Relaxed structures from a DFT study of Ir on Ga's site in Ga3AlP4 (P-43m)

They can include metastable forms and reference structures, such as a clean host or a free molecule. Learned potentials proposed many of the starting structures, and made any amorphous part.

A periodic cell (Al6Ga17IrP24), relaxed in r2SCAN with forces of up to 0.12 eV/Å left:
48
Lattice="-5.4595 -5.4595 5.4595 -5.4595 5.4595 5.4595 -5.4595 0 -10.9189" pbc="T T T"
P -6.814 -1.311 -9.542
Ga -8.193 0.056 -8.175
P -9.539 -1.356 -6.835
P -6.909 1.502 -6.754
P -9.567 4.108 -6.797
Ga -8.097 -2.712 -5.555
Al -10.91 -5.4 -5.457
Al -5.468 0.066 -5.467
Al -10.903 -0.048 -5.421
Ga -8.277 2.745 -5.368
P -9.458 -3.973 -4.176
P -6.808 -1.35 -4.124
P -9.593 1.353 -4.052
P -12.176 -1.486 -3.99
Ir -10.905 -2.938 -2.734
Ga -13.61 -0.055 -2.722
Ga -8.223 -0.056 -2.739
Ga -2.725 -0.004 -2.73
Ga -5.466 2.725 -2.72
Ga -10.917 2.757 -2.731
P -9.661 -1.48 -1.458
P -4.088 -1.367 -1.362
P -6.857 1.346 -1.379
P -12.24 1.355 -1.408
P -9.564 4.149 -1.376
Ga -8.204 -2.743 -0.023
Al -10.937 -0.045 -0.031
Al -5.47 0.004 -0.01
Ga -8.201 2.745 -0.021
P -6.838 -1.364 1.345
P -9.551 1.343 1.332
P -9.545 -4.084 1.376
P -12.301 -1.357 1.382
P -4.114 1.373 1.36
P -6.824 4.089 1.363
Ga -5.449 -2.732 2.716
Ga -8.19 -0.002 2.731
Ga -13.639 0.055 2.722
Ga -10.905 2.732 2.706
Ga -5.465 2.728 2.752
P -6.828 -4.08 4.085
P -9.543 -1.366 4.117
P -6.822 1.34 4.128
P -12.259 1.377 4.099
Ga -8.17 -2.74 5.484
Al -10.906 0.008 5.472
Ga -8.173 2.745 5.479
P -9.516 1.349 6.841

A periodic cell (Al6Ga17IrP24, atomic moments summing to 1.3 μB), relaxed in r2SCAN:
48
Lattice="-5.4595 -5.4595 5.4595 -5.4595 5.4595 5.4595 -5.4595 0 -10.9189" pbc="T T T"
P -6.819 -1.342 -9.546
Ga -8.178 0.046 -8.188
P -9.527 -1.355 -6.827
P -6.83 1.469 -6.825
Ga -8.141 -2.723 -5.496
Al -5.451 0.046 -5.48
Al -10.923 -5.414 -5.442
Al -10.916 -0.041 -5.444
Ga -8.234 2.738 -5.423
P -9.546 -3.996 -4.093
P -6.801 -1.355 -4.118
P -9.572 1.337 -4.075
Ir -10.915 -2.727 -2.728
Ga -13.638 -0.044 -2.728
Ga -8.197 -0.047 -2.734
Ga -2.728 -0.007 -2.73
Ga -10.918 2.733 -2.729
Ga -5.476 2.726 -2.738
P -6.807 -4.085 -1.356
P -9.552 -1.464 -1.356
P -4.088 -1.367 -1.359
P -12.263 1.338 -1.384
P -6.84 1.348 -1.377
P -9.554 4.118 -1.374
Ga -8.149 -2.743 0.041
Al -10.919 -0.037 -0.011
Al -5.462 0.001 -0.002
Ga -8.191 2.733 -0.015
P -9.547 1.353 1.346
P -9.548 -4.092 1.373
P -12.306 -1.356 1.37
P -6.801 -1.357 1.383
P -4.105 1.372 1.357
P -6.826 4.091 1.362
Ga -5.438 -2.731 2.737
Ga -13.651 0.046 2.729
Ga -8.188 -0.001 2.73
Ga -10.904 2.729 2.72
Ga -5.468 2.726 2.739
P -6.826 -4.091 4.085
P -9.575 -1.358 4.077
P -6.824 1.35 4.114
P -4.116 4.103 4.116
Ga -8.224 -2.743 5.417
Al -10.913 0.002 5.464
Ga -8.181 2.732 5.473
P -6.828 -1.468 6.824
P -9.535 1.352 6.835

A periodic cell (Al6Ga17IrP24, charge +2), relaxed in r2SCAN with forces of up to 0.10 eV/Å left:
48
Lattice="-5.4595 -5.4595 5.4595 -5.4595 5.4595 5.4595 -5.4595 0 -10.9189" pbc="T T T"
P -6.793 1.411 -6.869
P -9.568 4.11 -6.806
Ga -8.174 -2.673 -5.478
Al -10.875 0.019 -5.475
Al -5.4 0.005 -5.459
Ga -8.201 2.784 -5.442
P -6.81 -1.351 -4.11
P -9.542 1.372 -4.101
P -9.594 -4.036 -4.037
P -12.239 -1.408 -4.043
Ga -8.155 0.025 -2.779
Ir -10.923 -2.72 -2.721
Ga -13.675 0.022 -2.682
Ga -2.727 -0.019 -2.732
Ga -10.917 2.739 -2.729
Ga -5.455 2.721 -2.716
P -9.594 -1.408 -1.414
P -4.089 -1.372 -1.365
P -12.293 1.375 -1.357
P -6.832 1.355 -1.361
P -9.546 4.083 -1.362
Ga -8.162 -2.778 0.013
Al -10.96 0.018 0.014
Al -5.462 -0.014 -0.01
Al -0.057 0.007 0.002
Ga -8.18 2.717 0.008
P -9.545 -4.088 1.376
P -12.286 -1.353 1.38
P -6.833 -1.366 1.353
P -9.54 1.344 1.355
P -4.112 1.366 1.364
P -6.822 4.086 1.365
Ga -5.458 -2.739 2.713
Ga -8.187 -0.016 2.729
Ga -2.737 -0.007 2.676
Ga -10.897 2.727 2.716
Ga -5.473 2.726 2.74
Ga -13.636 -0.003 2.785
P -6.827 -4.088 4.082
P -9.542 -1.366 4.104
P -4.091 -1.355 4.084
P -6.83 1.345 4.102
P -12.257 1.368 4.094
Ga -8.207 -2.776 5.443
Ga -8.193 2.716 5.449
Al -10.912 -0.014 5.469
P -9.541 1.354 6.82
P -6.828 4.081 6.823

A periodic cell (Al6Ga17IrP24, charge -2), relaxed in r2SCAN:
48
Lattice="-5.4595 -5.4595 5.4595 -5.4595 5.4595 5.4595 -5.4595 0 -10.9189" pbc="T T T"
P -6.82 -1.316 -9.534
Ga -8.173 0.094 -8.146
P -9.503 -1.371 -6.823
P -6.842 1.524 -6.82
Ga -8.124 -2.804 -5.515
Al -5.498 0.083 -5.503
Al -10.902 -5.376 -5.433
Ga -8.275 2.656 -5.424
P -9.557 -3.935 -4.116
P -6.804 -1.374 -4.145
P -9.61 1.278 -4.053
P -4.094 1.367 -4.089
Ga -5.517 2.734 -2.772
Ir -10.93 -2.727 -2.739
Ga -8.229 -0.127 -2.704
Ga -2.741 -0.012 -2.738
Ga -10.928 2.709 -2.74
P -6.817 -4.084 -1.359
P -4.1 -1.373 -1.357
P -12.246 1.282 -1.426
P -6.859 1.346 -1.392
P -9.579 4.144 -1.401
P -9.542 -1.548 -1.346
Al -10.905 -0.117 -0.053
Al -5.481 0.007 0
Ga -8.223 2.744 -0.049
Ga -8.141 -2.716 0.054
P -12.356 -1.37 1.346
P -9.57 1.346 1.318
P -4.121 1.374 1.342
P -6.842 4.084 1.344
P -6.787 -1.356 1.412
Ga -8.197 0.023 2.721
Ga -13.684 0.095 2.671
Ga -10.919 2.724 2.705
Ga -5.476 2.725 2.738
Ga -5.424 -2.728 2.754
P -9.612 -1.352 4.03
P -6.846 -4.093 4.072
P -6.827 1.348 4.125
P -4.134 4.091 4.124
Ga -8.26 -2.716 5.385
Al -10.922 0.004 5.444
Al -5.494 -0.118 5.494
Ga -8.177 2.745 5.49
P -6.859 -1.55 6.786
P -9.542 1.345 6.832
Ga -8.166 -0.122 8.14

A periodic cell (Al6Ga17IrP24, charge -2, atomic moments summing to 1.2 μB), relaxed in r2SCAN:
48
Lattice="-5.4595 -5.4595 5.4595 -5.4595 5.4595 5.4595 -5.4595 0 -10.9189" pbc="T T T"
P -6.815 -1.328 -9.537
Ga -8.183 0.036 -8.135
P -9.554 -1.372 -6.811
P -6.863 1.424 -6.787
P -9.557 4.096 -6.813
Ga -8.15 -2.761 -5.487
Al -5.491 0.044 -5.476
Al -10.884 -5.416 -5.443
Al -10.937 -0.047 -5.41
Ga -8.223 2.692 -5.433
P -9.502 -4.042 -4.136
P -6.819 -1.361 -4.104
P -9.578 1.348 -4.064
P -12.201 -1.45 -4.016
Ga -13.609 -0.051 -2.763
Ir -10.912 -2.894 -2.735
Ga -5.467 -2.731 -2.74
Ga -8.227 -0.051 -2.697
Ga -2.729 0.012 -2.729
Ga -10.917 2.725 -2.729
P -6.825 -4.087 -1.362
P -9.634 -1.45 -1.442
P -4.099 -1.358 -1.362
P -12.257 1.349 -1.396
P -6.831 1.373 -1.372
P -9.559 4.132 -1.381
Ga -8.22 -2.682 -0.04
Al -10.897 -0.045 -0.048
Al -5.463 0.021 0.007
Ga -8.199 2.755 -0.018
P -9.557 1.365 1.346
P -9.541 -4.084 1.357
P -12.279 -1.376 1.352
P -6.825 -1.356 1.367
P -4.089 1.373 1.364
P -6.817 4.102 1.364
Ga -10.916 -2.727 2.719
Ga -5.458 -2.727 2.741
Ga -13.646 0.033 2.676
Ga -8.187 0.022 2.731
Ga -5.449 2.728 2.74
P -6.833 -4.084 4.102
P -9.552 -1.355 4.095
P -6.816 1.365 4.115
Ga -8.155 -2.683 5.499
Al -10.913 0.021 5.456
Ga -8.175 2.755 5.478
P -9.544 1.373 6.832

A periodic cell (Al6Ga17IrP24, charge -4), relaxed in r2SCAN:
48
Lattice="-5.4595 -5.4595 5.4595 -5.4595 5.4595 5.4595 -5.4595 0 -10.9189" pbc="T T T"
P -6.813 -1.334 -9.545
Ga -8.161 0.022 -8.088
P -6.755 1.421 -6.892
P -9.56 -1.394 -6.781
Al -5.521 0.031 -5.502
Ga -8.149 2.629 -5.523
Ga -8.207 -2.826 -5.418
Al -10.951 -0.04 -5.406
P -9.599 -4.043 -4.055
P -6.834 -1.372 -4.101
P -9.555 1.347 -4.085
P -12.215 -1.421 -4.05
Ir -10.907 -2.734 -2.745
Ga -5.484 -2.716 -2.732
Ga -8.228 -0.046 -2.676
Ga -2.722 0.034 -2.737
Ga -10.911 2.705 -2.739
P -6.847 -4.085 -1.38
P -14.982 -1.371 -1.38
P -9.604 -1.427 -1.429
P -4.101 -1.334 -1.366
P -12.26 1.348 -1.392
P -6.795 1.409 -1.379
P -9.55 4.127 -1.393
Ga -8.218 -2.644 -0.052
Al -10.865 -0.042 -0.07
Al -16.301 0.027 0.023
Al -5.448 0.051 0.017
Ga -8.193 2.768 -0.029
P -9.54 -4.088 1.331
P -12.26 -1.397 1.303
P -6.808 4.123 1.35
P -6.807 -1.321 1.389
P -9.562 1.401 1.351
P -4.053 1.377 1.364
Ga -13.659 0.022 2.61
Ga -10.897 -2.701 2.685
Ga -8.182 0.066 2.724
Ga -5.42 2.747 2.714
Ga -5.466 -2.701 2.759
P -6.82 -4.088 4.11
P -9.558 -1.321 4.06
P -6.799 1.404 4.092
Al -10.917 0.049 5.43
Ga -8.138 -2.643 5.491
Ga -8.173 2.77 5.469
P -9.57 1.41 6.82
Ga -8.13 -0.037 8.114

A periodic cell (Al6Ga17IrP24, charge -3, atomic moments summing to 0.6 μB), relaxed in r2SCAN:
48
Lattice="-5.4595 -5.4595 5.4595 -5.4595 5.4595 5.4595 -5.4595 0 -10.9189" pbc="T T T"
P -6.821 -1.342 -9.546
Ga -8.172 0.043 -8.129
P -6.808 1.444 -6.857
P -9.536 -1.395 -6.813
Ga -8.173 -2.824 -5.471
Al -5.512 0.042 -5.503
Ga -8.213 2.634 -5.477
Al -10.878 -5.422 -5.444
Al -10.952 -0.091 -5.419
P -9.577 -4.02 -4.098
P -12.264 -1.496 -4.093
P -6.821 -1.388 -4.125
P -9.583 1.305 -4.073
P -4.088 1.355 -4.112
Ga -5.483 2.728 -2.779
Ir -10.915 -2.757 -2.742
Ga -8.23 -0.097 -2.695
Ga -2.733 -0.005 -2.742
Ga -10.922 2.699 -2.742
P -6.835 -4.094 -1.371
P -9.577 -1.485 -1.388
P -4.104 -1.366 -1.365
P -12.26 1.308 -1.413
P -6.831 1.363 -1.389
P -9.567 4.121 -1.397
Al -10.89 -0.085 -0.063
Ga -8.187 -2.686 -0.004
Al -5.47 0.014 0.004
Ga -8.208 2.743 -0.042
P -12.311 -1.393 1.323
P -9.567 1.362 1.331
P -4.092 1.364 1.346
P -6.824 4.091 1.341
P -6.801 -1.353 1.397
Ga -13.673 0.044 2.644
Ga -5.449 -2.733 2.749
Ga -8.194 0.03 2.719
Ga -10.93 2.72 2.713
Ga -5.455 2.719 2.722
P -9.59 -1.354 4.038
P -6.838 -4.104 4.086
P -6.817 1.359 4.106
P -4.104 4.072 4.096
Ga -8.2 -2.687 5.435
Al -10.92 0.014 5.431
Ga -8.179 2.742 5.473
P -9.556 1.361 6.821
Ga -8.15 -0.096 8.124

A periodic cell (Al6Ga17IrP24, charge -1, atomic moments summing to 0.6 μB), relaxed in r2SCAN:
48
Lattice="-5.4595 -5.4595 5.4595 -5.4595 5.4595 5.4595 -5.4595 0 -10.9189" pbc="T T T"
P -6.802 -1.3 -9.531
Ga -8.174 0.084 -8.154
P -9.514 -1.349 -6.824
P -6.883 1.509 -6.758
P -9.57 4.105 -6.789
Ga -8.091 -2.737 -5.539
Al -5.471 0.084 -5.471
Al -10.892 -5.378 -5.443
Al -10.921 -0.071 -5.412
Ga -8.269 2.72 -5.374
P -9.473 -3.96 -4.16
P -6.793 -1.352 -4.123
P -12.227 -1.511 -4.045
P -9.59 1.328 -4.042
Ir -10.905 -2.883 -2.73
Ga -13.605 -0.081 -2.744
Ga -8.217 -0.082 -2.709
Ga -2.722 0.004 -2.725
Ga -10.911 2.746 -2.727
Ga -5.476 2.735 -2.729
P -9.598 -1.506 -1.4
P -4.084 -1.36 -1.352
P -12.23 1.328 -1.41
P -6.85 1.355 -1.374
P -9.56 4.16 -1.381
P -6.796 -4.073 -1.35
Ga -8.169 -2.712 0.015
Al -10.902 -0.068 -0.034
Al -5.464 0.015 0.004
Ga -8.201 2.76 -0.024
P -9.547 1.355 1.334
P -9.536 -4.076 1.382
P -12.306 -1.354 1.377
P -6.804 -1.352 1.383
P -4.104 1.384 1.358
P -6.82 4.098 1.364
Ga -5.424 -2.72 2.739
Ga -8.182 0.02 2.736
Ga -13.641 0.083 2.704
Ga -10.9 2.736 2.714
Ga -5.46 2.733 2.752
P -6.825 -4.074 4.085
P -9.561 -1.352 4.088
P -6.813 1.353 4.136
Ga -8.192 -2.713 5.452
Al -10.9 0.017 5.468
Ga -8.161 2.758 5.492
P -9.513 1.358 6.844

A periodic cell (Al6Ga17IrP24, charge -1, atomic moments summing to 1.9 μB), relaxed in r2SCAN:
48
Lattice="-5.4595 -5.4595 5.4595 -5.4595 5.4595 5.4595 -5.4595 0 -10.9189" pbc="T T T"
P -6.824 -1.363 -9.551
Ga -8.178 0.003 -8.163
P -9.557 -1.371 -6.812
P -6.803 1.386 -6.845
Al -5.468 0.011 -5.472
Ga -8.18 2.708 -5.472
Al -10.907 -5.448 -5.445
Ga -8.194 -2.75 -5.447
Al -10.924 -0.012 -5.44
P -9.573 -4.071 -4.071
P -12.257 -1.39 -4.067
P -6.823 -1.364 -4.098
P -9.552 1.36 -4.09
Ir -10.918 -2.735 -2.728
Ga -5.464 -2.731 -2.732
Ga -8.195 -0.012 -2.719
Ga -2.728 0.003 -2.73
Ga -10.917 2.721 -2.729
P -6.827 -4.095 -1.366
P -15.011 -1.363 -1.361
P -9.577 -1.389 -1.392
P -4.097 -1.363 -1.363
P -12.282 1.36 -1.368
P -6.816 1.371 -1.366
P -9.551 4.097 -1.367
Ga -8.197 -2.709 -0.016
Al -10.909 -0.012 -0.019
Al -5.455 0.009 0.007
Ga -8.188 2.731 -0.004
P -9.546 -4.092 1.359
P -12.278 -1.37 1.353
P -6.819 -1.362 1.369
P -9.553 1.365 1.364
P -4.085 1.365 1.368
P -6.819 4.096 1.364
Ga -10.914 -2.728 2.719
Ga -5.459 -2.73 2.739
Ga -13.655 0.005 2.704
Ga -8.187 0.004 2.729
Ga -5.45 2.729 2.732
P -6.828 -4.093 4.1
P -9.555 -1.36 4.091
P -6.82 1.365 4.096
Ga -8.175 -2.709 5.474
Al -10.92 0.008 5.455
Ga -8.186 2.731 5.462
P -9.557 1.37 6.824
Ga -8.177 -0.012 8.176

A periodic cell (Al6Ga17IrP24, charge +1, atomic moments summing to 0.6 μB), relaxed in r2SCAN with forces of up to 0.11 eV/Å left:
48
Lattice="-5.4595 -5.4595 5.4595 -5.4595 5.4595 5.4595 -5.4595 0 -10.9189" pbc="T T T"
P -6.814 -1.342 -9.546
P -9.538 -1.348 -6.833
P -6.848 1.457 -6.803
P -9.563 4.111 -6.796
Ga -8.131 -2.687 -5.513
Al -5.425 0.036 -5.461
Al -10.883 -0.01 -5.443
Ga -8.229 2.768 -5.402
P -9.509 -4.006 -4.107
P -6.804 -1.345 -4.114
P -9.561 1.368 -4.073
P -12.218 -1.432 -4.017
Ga -8.183 -0.01 -2.755
Ir -10.91 -2.808 -2.73
Ga -13.642 -0.009 -2.694
Ga -2.721 -0.006 -2.726
Ga -5.454 2.725 -2.712
Ga -10.91 2.752 -2.725
P -9.616 -1.433 -1.427
P -4.083 -1.366 -1.361
P -12.26 1.368 -1.377
P -6.839 1.354 -1.366
P -9.544 4.118 -1.366
Ga -8.175 -2.755 0.001
Al -10.941 -0.008 -0.002
Al -5.458 0 -0.006
Ga -8.183 2.734 0
P -9.538 1.347 1.35
P -9.54 -4.082 1.379
P -12.284 -1.353 1.386
P -6.827 -1.359 1.353
P -4.108 1.374 1.368
P -6.817 4.091 1.371
Ga -5.446 -2.73 2.718
Ga -8.182 -0.007 2.735
Ga -2.727 0.03 2.711
Ga -10.894 2.736 2.713
Ga -13.627 0.03 2.758
Ga -5.465 2.73 2.751
P -6.82 -4.079 4.087
P -9.538 -1.361 4.115
P -6.82 1.345 4.12
P -12.25 1.379 4.1
Al -5.477 -5.423 5.468
Ga -8.186 -2.756 5.466
Al -10.905 0.001 5.476
Ga -8.178 2.734 5.467
P -9.523 1.356 6.834

A periodic cell (Al12Ga35IrP48), relaxed in r2SCAN:
96
Lattice="5.4595 10.9189 5.4595 5.4595 5.4595 -10.9189 -5.4595 10.9189 -5.4595" pbc="T T T"
P 1.25 17.863 -14.909
Ga 0.002 13.671 -13.647
Ga 2.695 16.448 -13.645
Ga 2.704 21.776 -13.62
P 1.37 15.034 -12.283
P 4.112 17.736 -12.26
P 4.077 23.185 -12.274
Al 5.433 5.519 -10.893
Al 5.439 10.894 -10.931
Ga 2.727 13.653 -10.924
Al 0.028 16.422 -10.923
Ga 2.802 19.092 -10.834
P 4.017 9.467 -9.653
P 1.361 12.282 -9.555
P -1.361 15.041 -9.568
P 6.809 12.239 -9.542
P 4.097 15.002 -9.545
P 1.39 17.736 -9.518
P 4.126 20.492 -9.519
Ga 2.778 5.534 -8.194
Ir 5.422 8.375 -8.213
Ga 2.731 10.892 -8.208
Ga 5.46 13.625 -8.185
Ga -0.011 13.66 -8.183
Ga 2.739 16.358 -8.161
Ga 0.008 19.099 -8.174
Ga 5.455 19.104 -8.191
Ga 2.735 21.845 -8.18
P 4.23 6.932 -6.894
P 6.78 20.502 -6.87
P 6.863 9.386 -6.765
P 1.359 9.558 -6.829
P 4.112 12.238 -6.827
P -1.393 12.293 -6.808
P 1.371 14.994 -6.804
P 6.821 15.007 -6.828
P 4.101 17.741 -6.812
P 1.369 20.477 -6.82
P 4.092 23.226 -6.822
Ga 8.106 19.105 -5.553
Ga 2.73 2.753 -5.463
Al 0.004 5.47 -5.474
Ga -2.734 8.213 -5.461
Ga 2.763 8.208 -5.485
Al -0.006 10.926 -5.46
Al 5.479 10.859 -5.464
Ga 2.744 13.612 -5.456
Ga 8.191 13.653 -5.456
Al 5.459 16.366 -5.455
Ga 2.729 19.107 -5.453
Al 5.446 21.848 -5.464
Ga -2.769 13.669 -5.438
Al 0.003 16.368 -5.445
P 1.38 6.837 -4.121
P 4.1 9.55 -4.075
P -1.388 9.592 -4.093
P 1.366 12.273 -4.087
P 6.829 12.27 -4.11
P -1.366 15.004 -4.086
P 4.093 15.005 -4.095
P 9.551 15.033 -4.095
P 1.36 17.749 -4.085
P 6.816 17.753 -4.111
P 4.086 20.484 -4.092
Ga 2.73 5.468 -2.736
Ga -0.002 8.21 -2.747
Ga 2.736 10.918 -2.715
Ga 0.002 13.639 -2.719
Ga 5.476 13.654 -2.737
Ga 2.73 16.379 -2.728
Ga -0.014 19.108 -2.715
Ga 5.456 19.111 -2.737
Ga 2.715 21.847 -2.729
P 1.355 4.101 -1.383
P -1.361 6.828 -1.373
P 4.099 6.811 -1.356
P 1.375 9.537 -1.357
P 4.108 12.293 -1.36
P 1.364 15.017 -1.365
P 6.851 15.052 -1.385
P 4.09 17.758 -1.366
P 1.342 20.508 -1.344
Ga 2.724 8.153 0.016
Al 0.01 10.897 0.006
Al 5.459 10.914 0.003
Ga 2.73 13.651 -0.001
Al 0.008 16.382 0.008
P 4.088 9.544 1.362
P 1.362 12.283 1.359
P 6.821 12.296 1.353
P 4.094 15.029 1.353
P 1.363 17.768 1.357
Ga 2.723 10.909 2.718
Ga 5.451 13.652 2.716
Ga 2.725 16.394 2.716
P 4.075 12.292 4.07

A periodic cell (Al12Ga35IrP48, charge +2), relaxed in r2SCAN:
96
Lattice="5.4595 10.9189 5.4595 5.4595 5.4595 -10.9189 -5.4595 10.9189 -5.4595" pbc="T T T"
P 1.329 17.807 -14.978
Ga 2.739 16.382 -13.61
P 4.099 12.267 -12.265
P 1.362 15.007 -12.289
P 4.085 23.196 -12.275
Al -0.001 10.918 -10.915
Ga 2.74 13.655 -10.909
Al 0.038 16.384 -10.915
Al 5.469 16.387 -10.907
Ga 2.741 19.081 -10.908
P 1.379 12.271 -9.551
P 6.826 12.311 -9.55
P -1.369 15.031 -9.569
P 4.094 15.027 -9.554
P 4.085 20.484 -9.562
P 4.167 9.492 -9.47
P 1.361 17.758 -9.546
Ir 5.469 8.164 -8.176
Ga 0.006 13.669 -8.184
Ga 5.464 13.677 -8.185
Ga 2.739 16.389 -8.183
Ga 8.18 16.389 -8.197
Ga 5.461 19.111 -8.186
Ga 2.729 21.84 -8.187
Ga 5.457 24.556 -8.189
Ga 2.727 10.942 -8.134
P 4.122 6.884 -6.866
P 6.771 9.511 -6.892
P 1.35 9.565 -6.827
P -1.378 12.288 -6.821
P 4.104 12.309 -6.82
P 1.367 15.031 -6.824
P 6.829 15.031 -6.82
P 4.091 17.76 -6.82
P 1.367 20.483 -6.825
P 6.84 20.484 -6.81
P 4.095 23.205 -6.82
Ga 2.73 2.731 -5.461
Al 5.42 10.928 -5.457
Ga -2.713 13.706 -5.479
Ga 2.726 13.669 -5.453
Ga 8.18 13.651 -5.468
Al 0.009 16.398 -5.457
Al 5.451 16.387 -5.469
Al 10.876 16.384 -5.466
Ga 2.725 19.119 -5.456
Ga 8.186 19.079 -5.462
Ga 2.712 8.244 -5.444
Al -0.007 10.938 -5.445
P 1.367 6.826 -4.109
P -1.381 9.563 -4.096
P 4.097 9.559 -4.083
P 1.367 12.296 -4.1
P 6.828 12.274 -4.112
P -1.354 15.021 -4.09
P 4.097 15.029 -4.096
P 9.555 15.01 -4.091
P 1.368 17.755 -4.087
P 6.811 17.76 -4.093
P 4.089 20.485 -4.093
Ga 8.175 16.378 -2.773
Ga -2.729 5.463 -2.731
Ga 2.742 5.481 -2.732
Ga 0.006 8.203 -2.72
Ga 5.461 8.197 -2.713
Ga 2.73 10.941 -2.725
Ga 0.017 13.658 -2.726
Ga 5.454 13.65 -2.744
Ga 2.73 16.386 -2.726
Ga -0.01 19.116 -2.731
Ga 5.44 19.117 -2.728
Ga 2.72 21.843 -2.734
P 1.363 4.105 -1.379
P 4.093 6.834 -1.357
P 1.367 9.571 -1.365
P -1.353 12.295 -1.367
P 4.104 12.292 -1.361
P 1.369 15.023 -1.365
P 6.838 15.023 -1.374
P 4.095 17.75 -1.362
P 1.358 20.491 -1.349
Al 0.05 5.472 0.006
Ga 2.737 8.212 -0.004
Al 5.464 10.922 -0.001
Ga 2.735 13.659 -0.004
Al 0.003 16.374 -0.001
Al 5.455 16.378 -0.009
Ga 2.724 19.108 -0.001
P 4.093 9.57 1.371
P 1.367 12.303 1.361
P 6.823 12.29 1.361
P 4.094 15.025 1.364
P 1.362 17.747 1.362
Ga 2.742 5.484 2.686
Ga 5.461 13.656 2.713
P 4.098 12.299 4.084

A periodic cell (Al12Ga35IrP48, charge -2, atomic moments summing to 1.2 μB), relaxed in r2SCAN:
96
Lattice="5.4595 10.9189 5.4595 5.4595 5.4595 -10.9189 -5.4595 10.9189 -5.4595" pbc="T T T"
Ga 2.726 10.922 -13.637
Ga 0 13.668 -13.649
P 4.092 12.269 -12.257
P 1.36 15.044 -12.296
P 4.08 17.745 -12.286
P 4.085 23.2 -12.285
Ga 2.685 19.146 -10.959
Ga 2.776 8.224 -10.877
Al 0.009 10.917 -10.925
Al 5.433 10.854 -10.88
Ga -2.729 13.647 -10.917
Ga 2.713 13.652 -10.936
Al -0.039 16.412 -10.945
Al 5.439 16.378 -10.929
Al 5.45 21.84 -10.917
P 1.378 12.276 -9.57
P 6.818 12.258 -9.553
P -1.363 15.009 -9.553
P 4.088 15.007 -9.557
P 1.358 17.744 -9.567
P 6.81 17.735 -9.559
P 4.088 20.474 -9.559
P 6.818 23.202 -9.554
P 4.188 9.455 -9.474
Ir 5.475 8.028 -8.195
Ga 0.015 8.179 -8.187
Ga -2.717 10.912 -8.191
Ga 2.773 10.856 -8.239
Ga 0.019 13.63 -8.22
Ga 5.457 13.627 -8.19
Ga 2.722 16.384 -8.2
Ga 8.193 16.384 -8.183
Ga 5.458 19.118 -8.19
Ga 2.728 21.845 -8.197
Ga 2.758 5.504 -8.132
Ga 8.141 10.854 -8.145
P 6.726 9.463 -6.894
P -1.31 12.262 -6.861
P 4.073 6.896 -6.78
P 1.378 9.542 -6.824
P 4.094 12.258 -6.83
P 1.366 15.006 -6.837
P 6.823 15.009 -6.828
P 4.102 17.735 -6.827
P 9.556 17.737 -6.815
P 1.363 20.47 -6.831
P 6.827 20.466 -6.821
P 4.1 23.202 -6.827
Ga -2.728 8.188 -5.458
Al 0.014 10.892 -5.474
Al 5.48 10.863 -5.494
Ga -2.693 13.608 -5.501
Ga 2.735 13.63 -5.475
Al -0.006 16.355 -5.459
Al 5.473 16.379 -5.451
Ga 2.734 19.102 -5.465
Ga 2.696 8.148 -5.424
Al -5.422 10.948 -5.442
Ga 8.203 13.661 -5.443
P -4.06 12.336 -4.157
P 1.319 6.805 -4.053
P -1.355 9.545 -4.095
P 4.083 9.548 -4.095
P 1.364 12.275 -4.1
P 6.812 12.28 -4.11
P -1.374 15.007 -4.101
P 4.094 15.006 -4.1
P 9.558 15.045 -4.085
P 1.357 17.737 -4.109
P 6.836 17.739 -4.096
P 4.1 20.465 -4.104
Ga -2.755 10.96 -2.785
Ga 0.001 2.719 -2.719
Ga 2.718 5.444 -2.726
Ga -0.028 8.169 -2.708
Ga 5.451 8.18 -2.739
Ga 2.728 10.905 -2.728
Ga -0.013 13.639 -2.736
Ga 5.466 13.642 -2.727
Ga 2.729 16.374 -2.736
Ga 0 19.097 -2.724
P 1.37 4.083 -1.362
P 4.094 6.814 -1.361
P 1.353 9.546 -1.359
P 4.091 12.278 -1.363
P 1.358 15.014 -1.368
P 6.813 15.011 -1.358
P 4.094 17.733 -1.363
P 1.368 20.467 -1.375
Ga 2.716 8.169 0.008
Al 5.457 10.908 0
Ga 2.721 13.642 0.002
Al 5.45 16.365 0.015
P 4.09 9.546 1.364
P 6.822 12.274 1.359
P 4.081 15.003 1.371
